{"compound": "amorphous InGaZnO₄ quenched at 3 K/ps", "system": "Ga atom (bonded to 5 O; 2.20 Å from the defect) at an O vacancy (charge +2; the missing O was bonded to 1 In, 1 Ga and 2 Zn; nearest metals Zn at 2.1 Å, Zn at 2.2 Å, Ga at 2.2 Å, In at 2.3 Å and Ga at 2.9 Å)", "method": "DFT (r2SCAN)", "remark": "not checked against measurements; a learned potential made the glass; without the cell's charged background, about 0.2 eV higher per unit of positive charge; with the core hole its sign may differ", "initial-state ΔBE(Ga 1s) vs. the Ga mean in the defect-free film [eV]": 0.03, "change in the atom's initial-state Ga 1s binding energy on introducing the defect [eV]": 0.09}